## Co7MgO8 (#8)
PBE+U results
maximum local spin moment: 2.650 Bohr magnetons

## MnCaLi3As3 (#148)
DFT (PBEsol) results
maximum local spin moment: 2.065 Bohr magnetons